Relaxed structures from a DFT study of interstitial O near the interface of amorphous Al2O3 on amorphous InGaZnO4

They can include metastable forms and reference structures, such as a clean host or a free molecule. Learned potentials proposed many of the starting structures, and made any amorphous part.

A periodic cell (Al104Ga40In40O317Zn40, charge -1, net moment 1 μB), relaxed in HSE06:
541
Lattice="11 11 0 -11 11 0 0 0 25.6374" pbc="T T T"
Ga -2.633 3.722 0.232
O -3.417 9.404 0.223
O 0.26 9.899 0.217
O 0.24 20.874 0.217
O 5.53 7.142 0.341
O 7.537 9.431 0.264
Ga -2.71 14.79 0.304
In 2.587 3.872 0.512
In 2.584 14.938 0.475
Zn 6.859 11.206 0.639
Zn 3.539 11.54 0.63
O -5.297 7.159 0.657
Zn -4.049 11.167 0.683
Zn -7.482 11.533 0.66
In 3.529 7.464 1.014
In -1.586 9.039 1.042
Ga -5.327 16.282 1.008
In -1.608 20.048 1.043
O -2.019 5.312 1.061
In -0.045 6.095 1.117
In -7.425 7.504 1.074
O 1.385 7.687 1.067
O -5.178 14.154 1.141
O -1.963 16.319 1.121
Ga 5.683 16.281 1.078
O 1.375 18.703 1.119
O 5.808 14.225 1.193
In -0.028 17.122 1.161
O 3.828 5.339 1.311
O 3.827 16.381 1.296
O 3.329 9.801 1.544
O -1.917 2.676 1.603
Zn -0.006 2.843 1.602
O -7.671 9.795 1.609
O 3.048 13.195 1.624
O -1.943 13.683 1.598
Zn -0.034 13.886 1.597
O 0.368 0.909 1.708
O 0.37 11.952 1.709
O -7.983 13.14 1.698
Zn 1.459 9.631 1.797
Zn -9.555 9.654 1.804
O 0.904 4.437 2.195
O 0.932 15.446 2.185
O 5.789 11.275 2.319
O -5.161 11.245 2.368
O -1.338 7.505 2.511
O -2.203 10.542 2.468
O 8.796 10.536 2.49
O -1.353 18.539 2.537
Ga -5.18 13.075 2.559
Ga 5.805 13.095 2.571
O -4.626 16.6 2.787
O -4.619 5.554 2.869
Zn -2.558 5.762 2.905
Zn -2.55 16.806 2.939
O 4.313 7.693 3.006
O -6.705 7.688 3.08
Ga -0.638 11.274 3.069
Ga 10.359 11.269 3.082
In 4.27 9.87 3.417
Ga 2.838 13.007 3.421
Zn -2.15 2.848 3.501
O 0.409 9.705 3.466
In -6.73 9.863 3.481
Ga -8.139 12.989 3.489
Zn -2.146 13.854 3.506
O 0.418 20.715 3.496
O 1.087 6.707 3.676
O 1.065 17.697 3.701
O -3.831 13.047 3.819
O 7.165 13.03 3.809
Ga -0.243 7.951 3.933
O 4.595 13.647 3.884
O -6.38 13.656 3.876
Zn -5.995 15.665 3.917
Ga -0.246 18.967 3.947
Ga 1.366 4.863 3.956
Zn 4.997 15.657 3.98
Ga 1.356 15.854 3.964
In -3.629 10.891 4.131
In 7.375 10.891 4.124
O 2.899 11.329 4.1
Zn 2.909 7.106 4.222
O -8.066 11.332 4.213
O -1.708 4.537 4.261
In -4.986 7.314 4.294
In 6.006 7.321 4.273
O -1.695 15.538 4.269
Zn 2.884 18.096 4.269
O 1.671 3.002 4.405
O -4.983 9.37 4.449
O 6.014 9.376 4.39
O 1.651 13.99 4.379
O -0.878 1.446 4.475
O 3.23 5.176 4.541
O -0.884 12.439 4.472
O 3.214 16.164 4.566
O -3.113 6.9 5.026
Zn -9.397 10.153 5.046
Zn 1.613 10.16 5.013
O -3.116 17.893 4.994
O -8.041 8.799 5.141
O 2.982 8.813 5.093
O -2.255 10.065 5.502
O 8.738 10.066 5.503
Ga -5.277 13.412 5.492
Ga 5.689 13.39 5.509
O -4.824 15.221 5.492
O 6.167 15.188 5.531
Zn 0.131 2.967 5.679
O -0.374 8.103 5.724
Zn 0.122 13.959 5.672
O -0.379 19.106 5.741
O 0.867 4.919 5.874
O -4.413 11.882 5.945
O 6.561 11.863 5.935
O 0.858 15.909 5.887
In -2.764 16 5.95
In -2.762 5.005 5.95
O -5.95 6.828 6.131
O 5.057 6.847 6.115
In 2.798 4.031 6.353
In 2.786 15.028 6.374
In -1.235 11.538 6.478
In 9.771 11.539 6.471
In -2.346 8.226 6.569
O -6.844 13.325 6.58
O 4.13 13.315 6.593
In -2.356 19.222 6.556
Zn 0.285 6.545 6.713
O -10.189 10.735 6.731
O 0.827 10.733 6.71
Zn 0.276 17.541 6.721
In -7.128 8.295 6.939
In 3.863 8.303 6.915
O -1.265 2.598 7.029
O -1.273 13.595 7.03
Zn -8.245 11.946 7.101
Zn 2.728 11.939 7.114
O 1.5 2.538 7.193
O 1.485 13.536 7.195
O -6.848 10.396 7.297
O 4.143 10.395 7.285
Zn -5.371 5.393 7.391
O -1.599 6.307 7.367
Zn -5.372 16.408 7.378
O -1.62 17.308 7.363
O 1.736 7.71 7.602
O 1.72 18.701 7.625
In -4.625 10.821 7.67
In 6.373 10.817 7.667
O -3.568 4.441 7.785
O -3.937 8.817 7.814
O 7.063 8.815 7.808
O -3.579 15.431 7.779
Ga 0.822 9.319 7.92
Ga 0.82 20.319 7.934
O 3.99 4.5 7.984
O 3.984 15.492 8.004
O 8.441 11.428 8.136
O -2.553 11.42 8.153
In -2.908 13.558 8.51
In 8.089 13.559 8.495
Ga -6.578 13.729 8.548
Ga 4.41 13.72 8.567
O -0.861 9.063 8.651
O -4.912 12.892 8.656
O 6.084 12.898 8.66
O -0.866 20.072 8.666
In 0.259 3.021 8.823
In 0.245 14.021 8.821
Zn -2.433 5.514 9.009
O -6.804 8.337 9.031
O 4.202 8.335 9.013
Zn -2.453 16.515 9.01
O -7.661 12.18 9.12
O 3.337 12.167 9.116
Ga -7.113 10.235 9.188
Ga 3.889 10.228 9.177
O -5.09 6.116 9.281
O 5.917 6.12 9.275
O -9.022 9.783 9.361
O 1.98 9.777 9.351
O -0.023 1.104 9.577
O -1.563 3.783 9.62
Zn 2.269 7.613 9.571
In -4.708 8.143 9.647
In 6.296 8.146 9.646
O -0.023 12.094 9.558
O -1.56 14.796 9.63
Zn 2.25 18.602 9.586
O -5.298 10.39 9.783
O 5.704 10.388 9.77
O 1.691 3.915 10.002
In -1.625 10.927 9.989
In 9.379 10.916 9.96
O 1.662 14.903 10.027
O -2.664 7.056 10.224
Ga -1.008 7.911 10.151
Zn -9.321 11.52 10.176
Zn 1.679 11.516 10.159
O -2.673 18.061 10.226
Ga -1.017 18.911 10.16
Ga 4.714 5.308 10.387
O 0.5 6.941 10.389
O 4.504 14.444 10.38
O -6.468 14.452 10.361
Ga 4.696 16.302 10.38
O 0.482 17.93 10.403
Zn -4.855 12.244 10.556
Zn 6.143 12.232 10.559
O -2.902 12.502 10.591
O 8.096 12.479 10.589
O 3.23 6.452 10.769
O 3.217 17.441 10.773
Ga 2.885 3.036 11.178
Ga 2.858 14.034 11.209
O -1.245 9.376 11.315
O -1.249 20.386 11.315
In 1.239 5.361 11.591
In 1.177 16.33 11.613
In -1.817 2.836 11.718
O -8.815 12.448 11.743
O 2.185 12.42 11.735
In -1.803 13.838 11.753
O -5.115 8.498 11.945
O -7.629 9.384 11.874
O 3.383 9.377 11.882
O -5.556 5.946 12.032
O 5.452 5.952 12.037
Zn -3.457 6.275 11.973
Ga -6.783 7.535 11.99
Ga 4.234 7.54 11.999
O 5.897 8.508 11.954
Zn -3.451 17.277 11.985
O -0.061 3.732 12.17
O -5.75 12.231 12.235
O 5.275 12.231 12.252
O -0.05 14.688 12.269
O -2.865 4.523 12.399
Zn -6.015 10.346 12.419
Zn 4.987 10.35 12.448
O -2.884 15.517 12.392
O 2.869 4.286 12.493
O 2.838 15.283 12.525
O -0.835 1.166 12.841
O -0.865 12.085 12.807
Ga 0.988 1.324 13.128
Ga -1.2 8.937 13.118
Ga 0.958 12.255 13.091
Ga -1.204 19.941 13.111
O -2.709 7.769 13.204
O -2.701 18.767 13.205
O 0.548 8.266 13.436
Ga -8.716 9.138 13.367
Ga 2.289 9.114 13.369
Zn 4.354 15.916 13.448
O 0.548 19.297 13.444
Zn 4.348 4.932 13.468
O 3.285 7.352 13.533
O 3.272 18.371 13.528
O 0.562 16.629 13.639
O 0.62 5.604 13.657
Ga -5.072 13.051 13.696
Ga 5.948 13.06 13.713
Ga -4.322 8.442 13.761
Ga 6.695 8.453 13.772
O -3.221 13.182 13.77
O 7.802 13.21 13.811
Al 0.008 4.006 13.918
O 1.534 10.743 13.961
O -9.454 10.789 13.962
O -5.126 14.852 14.018
O 5.887 14.863 14.013
Al -3.229 4.079 14.068
O -4.769 10.192 14.07
O 6.265 10.207 14.075
Al 0.073 14.998 14.062
Al -3.243 15.06 14.058
O 1.038 13.542 14.342
O 1.05 2.666 14.357
O -1.498 9.936 14.609
O 9.491 9.949 14.589
Al 0.662 6.971 14.67
Al 0.64 17.986 14.661
O -1.513 3.891 14.845
In -1.703 12.071 14.799
In 9.31 12.073 14.815
O -1.553 14.791 14.83
O -3.53 5.592 15.038
O -3.516 16.589 15.025
O -7.902 9.236 15.133
O 3.124 9.233 15.124
O -5.255 7.616 15.217
O 5.755 7.621 15.219
Al -7.357 7.511 15.34
O 4.155 5.716 15.385
Al 3.666 7.52 15.358
O -5.693 12.462 15.378
O 5.333 12.467 15.394
O 4.134 16.704 15.359
O -0.796 7.225 15.607
O -0.803 18.248 15.617
Al 1.964 10.427 15.716
Al -9.046 10.455 15.71
Al -4.834 10.936 15.671
Al 6.207 10.949 15.68
O 1.975 17.77 15.742
Al -5.165 5.681 15.833
O 1.995 6.777 15.753
Al -5.141 16.697 15.835
O 3.083 3.441 15.896
O 3.09 14.41 15.865
Al 1.402 2.567 16.131
Al -2.36 6.488 16.07
Al -1.149 8.963 16.061
Al 1.426 13.529 16.096
O 0.674 15.274 16.081
Al 2.456 16.052 16.1
Al -2.375 17.508 16.076
Al -1.172 19.988 16.052
Al 2.501 5.092 16.18
O -3.192 11.31 16.209
O 7.845 11.312 16.239
O -8.758 12.036 16.329
O 2.258 12.007 16.333
O -0.462 1.906 16.397
O 0.718 4.298 16.411
O -2.797 8.249 16.378
O 8.189 8.272 16.354
O 0.477 9.639 16.414
Al -6.395 13.772 16.44
O 0.452 20.686 16.399
O -0.455 12.877 16.461
Al 4.595 13.747 16.463
Al -1.156 3.587 16.689
Al -1.163 14.581 16.652
O -5.486 9.751 16.786
O 5.541 9.773 16.778
O -5.227 15.104 16.78
O 5.75 15.095 16.789
Al -4.487 8.225 16.92
Al 6.511 8.245 16.936
O -2.089 5.135 17.2
O -2.909 13.786 17.209
O 8.081 13.797 17.23
O -2.061 16.135 17.173
O -7.055 7.667 17.296
O 4.009 7.701 17.324
O -4.303 17.408 17.345
O -4.353 6.401 17.352
Al -3.712 4.299 17.63
Al -3.685 15.296 17.615
O -8.288 10.174 17.685
O 2.724 10.155 17.688
Al -6.825 9.313 17.844
Al -3.114 12.143 17.767
Al 7.908 12.151 17.798
O 2.61 5.278 17.944
Al 4.228 9.362 17.874
O -6.699 12.938 17.948
O 2.509 16.219 17.866
O 4.281 12.915 17.973
O 1.53 2.564 18.125
Al 1.008 9.566 18.139
O 1.539 13.593 18.066
Al 0.967 20.589 18.114
Al 2.624 12.048 18.184
Al -8.372 12.071 18.17
Al 2.724 17.879 18.343
Al 2.845 6.93 18.445
O -0.723 3.493 18.533
Al 1.116 4.357 18.505
O -0.687 14.517 18.488
O 1.412 7.924 18.603
O -0.784 9.09 18.601
O -4.526 11.521 18.636
Al -0.127 12.797 18.607
O 1.368 18.947 18.57
O -0.802 20.093 18.595
O -4.289 8.498 18.699
O 6.752 8.52 18.703
O 6.491 11.554 18.662
O -1.684 11.801 18.73
Al 1.148 15.305 18.652
Al -0.098 1.817 18.755
O 0.065 5.761 18.832
O 0.864 11.235 18.807
O 9.345 11.826 18.77
O -10.134 11.203 18.881
O 0.115 16.736 18.929
Al -3.808 6.791 19.13
Al -3.785 17.821 19.125
Al -1.56 5.049 19.229
Al -1.557 16.034 19.231
O -3.544 4.758 19.328
O -2.08 6.843 19.33
Al -0.314 7.427 19.267
O -3.501 15.69 19.313
O -2.053 17.825 19.306
Al -0.309 18.431 19.291
Al -5.876 12.505 19.485
Al 5.1 12.465 19.519
O -6.475 9.344 19.628
O 4.584 9.51 19.6
Al -1.543 10.301 19.648
Al 9.512 10.316 19.672
Al -4.645 9.962 19.78
Al 6.373 9.968 19.831
O 3.336 11.84 19.948
O -7.671 11.89 19.897
O 3.449 17.735 19.95
O 3.559 6.797 20.063
O 1.787 4.314 20.31
O -5.063 6.405 20.337
O 6.046 6.356 20.343
O 1.885 15.24 20.346
O 0.425 12.948 20.43
O -4.957 13.755 20.447
O 5.949 13.875 20.407
O 0.457 1.914 20.516
O -3.032 10.146 20.481
O 8.026 10.156 20.499
Al -6.175 7.771 20.732
O 1.893 9.732 20.723
Al 0.916 11.238 20.697
Al -10.004 11.201 20.77
Al -4.839 15.581 20.762
Al 6.143 15.663 20.774
O -1.241 4.7 20.949
O -8.926 9.745 20.868
O -5.452 11.333 20.876
Al 2.954 5.453 21.015
O 0.07 7.451 20.993
Al 3.615 10.286 20.951
Al -7.246 10.488 20.96
O 5.725 11.44 20.96
O -1.269 15.71 20.968
O 0.093 18.47 21.019
Al 4.986 7.564 21.13
O -0.628 10.449 21.096
Al 2.941 16.474 21.068
O -0.545 21.382 21.12
O -4.824 8.779 21.448
Al 1.328 3.052 21.464
O 4.37 4.486 21.464
O 6.229 8.852 21.456
Al 1.284 14.012 21.472
Al 1.597 8.181 21.716
Al 6.624 12.803 21.715
O 4.374 15.582 21.652
Al 0.076 5.762 21.795
Al 0.029 16.774 21.823
Al 1.661 19.157 21.779
O 3.55 8.561 21.933
Al -4.423 12.661 21.851
O -7.393 8.203 22.019
O 1.863 6.333 22.119
Al -3.427 9.611 22.112
Al 7.65 9.632 22.131
O 8.264 13.358 22.24
O 1.808 17.27 22.158
O -3.823 4.836 22.296
O -2.755 13.343 22.279
O -3.887 15.832 22.331
Al -2.112 4.202 22.422
Al -2.195 15.23 22.422
O 1.001 11.47 22.503
O -8.295 13.534 22.507
O 2.669 13.488 22.511
O 0.463 4.02 22.633
O -9.959 11.455 22.575
O 0.433 14.987 22.635
O 3.857 10.993 22.715
O -7.142 10.946 22.769
O 5.122 6.9 22.886
Al -0.419 10.262 22.859
Al 4.146 14.354 22.905
Al -0.36 21.208 22.89
O -1.966 9.079 22.98
O -4.041 11.076 22.988
Al -6.832 14.493 23.005
O -1.929 20.026 22.995
O -1.202 5.968 23.052
O 7.178 11.133 23.115
O 5.597 13.318 23.108
O -1.246 16.907 23.108
O 0.733 8.872 23.241
O -5.404 13.396 23.16
Al -8.501 11.938 23.337
Al 2.457 11.876 23.28
O 0.783 19.829 23.281
O -5.974 6.397 23.636
Al -6.865 7.855 23.639
Al 4.106 8.195 23.555
Al 5.392 11.026 23.623
Al -4.421 5.721 23.713
Al -1.726 7.463 23.733
Al -5.66 10.757 23.719
Al -4.695 16.735 23.679
Al 8.499 12.431 23.768
Al -1.808 18.408 23.778
O 4.585 5.016 23.95
Al -2.299 12.738 23.887
O -3.531 18.146 24.129
O -1.683 3.626 24.19
O -3.414 7.121 24.184
O -5.637 9.059 24.226
O 5.372 9.296 24.202
O -1.004 11.535 24.174
O 9.956 11.463 24.155
O -1.697 14.536 24.226
Al 0.097 3.896 24.316
Al 0.088 14.933 24.322
O 2.822 8.082 24.707
O 4.079 14.478 24.667
O -7.077 14 24.805
O 2.826 19.008 24.777
O 2.126 11.529 24.935
Al 1.023 8.399 24.967
O -8.879 11.492 24.97
Al -5.326 13.446 25.04
Al 5.732 13.684 25.042
Al 1.027 19.361 25.005
O -4.319 4.559 25.094
Al 6.52 8.273 25.102
O 1.023 5.069 25.234
O -0.732 7.651 25.201
Al -4.443 8.168 25.183
O 5.192 11.858 25.209
O -3.509 12.895 25.184
O 7.503 12.946 25.17
O -4.228 15.698 25.18
O 1.005 16.121 25.219
O -0.774 18.632 25.221
O 0.539 2.52 25.314
O -5.773 11.647 25.256
O 0.572 13.567 25.324
Al 0.406 0.705 25.462
Al 0.426 11.738 25.48
